Calculated properties

Within transition-state theory on r2SCAN+rVV10 (no better than guessing on published processes), the initial uptake of MoOCl4 after the inhibitor pyridine (100 Pa; a full layer wherever it stays) on clean Mo(110) compared with amorphous SiO2 with an OH density of 4.1 nm⁻² (precursor at 10 Pa) (remark: this method missed its lab check on sticking probabilities; first steps on ideal surfaces, not a film's selectivity; one patch of a glass that a learned potential made; the slab has a lower form; this approach missed its lab check on selectivity; uptake on Mo(110) may be too high) is found to have a log10 of the uptake rate on Mo(110) over that on SiO2 (250 °C) of 1.2, a log10 of the uptake rate on Mo(110) over that on SiO2 (400 °C) of 1.8 and a log10 of the uptake rate on Mo(110) over that on SiO2 (550 °C) of 2.3.